First-principles data

1. LaAuS2 (lanthanum gold sulfide) (space group No. 57), neutral sulfur self-interstitial (S_i), 32-atom cell, from the pure elements: vdW-DF-cx (remark: doubtful: it includes the strain energy of another functional's geometry) E_form 0.62 eV